Simulation summary

Task: estimate the r2SCAN+rVV10 result for a (101) slab of suredaite (PbSnS3) (Pb-terminated, with a half layer of S, S, PbS and Sn beneath).
Answer: surface energy 0.45 J/m2

Q: What does r²SCAN give for Ba3Ge5 (110) [Cmcm] (Ge-terminated, with Ba beneath)?
A: The surface energy is 0.66 J/m2.